Simulation summary

SevenNet-0 (machine-learned potential) gives YLuO3 (I4/mcm) a ΔEf of -3.30 eV/atom.
r2SCAN gives GaAuMn6C2 (P4/mmm, no. 123) (remark: doubtful: it includes the strain energy of another functional's geometry) a ΔEf of -0.18 eV/atom.
PBE predicts that W4TaCN4 (P-6m2, no. 187) has a ΔEf of -0.35 eV/atom.
PBE+rVV10L gives Ni2GeSi (P2_1, no. 4) (remark: doubtful: it includes the strain energy of another functional's geometry) a ΔEf of -0.29 eV/atom.
LDA predicts that In2Mg3GeO8 (Cm, no. 8) (remark: doubtful: it includes the strain energy of another functional's geometry) has a ΔEf of -2.28 eV/atom.
PBE predicts that InNaF4 (R-3m, no. 166) has a ΔEf of -2.56 eV/atom.
PBEsol gives ZnPb2S2Se (P-3m1, no. 164) a ΔEf of -0.47 eV/atom.
r2SCAN predicts that AlAg (Cmmm, no. 65) has a ΔEf of 0.04 eV/atom.